Crystal, Symmetry, Method, Remark, Magnetization M [μB/atom]
trigonal H18 Mg3 W2, P3̄, r2SCANh, -, 0.0
rhombohedral Mn3 Ni1 Ti1 Zr1, R3m, r2SCAN meta-GGA, -, 1.2
hexagonal ordered Ba₀.₅Ca₀.₅S, P6₃/mmc, r2SCAN meta-GGA, -, 0.0
monoclinic Al1 Be1 Mg1 N4 Nb1, Pc, r2SCAN meta-GGA, -, 0.0
Ba2AgAu6, I4/mmm, r2SCAN meta-GGA, -, 0.0
rhombohedral Al1 B2 Mo1 O6, R32, r2SCAN+U, -, 0.0
Al5BiP4, Pmm2, r2SCAN+rVV10, -, 0.0
B2S3, I213, r2SCAN meta-GGA, -, 0.0
Li22Cu4O13, I4/m, r2SCAN meta-GGA, -, 0.0
tetragonal Mg1 O5 V4, I4/m, HSE06 hybrid DFT, -, 0.0
tetragonal In2 Sn1 Te1, I4̄2d, r2SCAN meta-GGA, -, 0.0
monoclinic Nd1 Os1 Te4 Tm4, Cm, r2SCAN+rVV10, 4f moments left out; the magnetic order is undecided, 0.1
TiV2C3, C2/m, r2SCAN meta-GGA, -, 0.0
hexagonal B3 Co4 Fe3, P6₃mc, r2SCAN meta-GGA, -, 1.2
monoclinic N1 Ni9, C2/m, r2SCAN meta-GGA, -, 0.0
tetragonal As4 Hf1 Ni4, P4/m, r2SCAN+rVV10, -, 0.0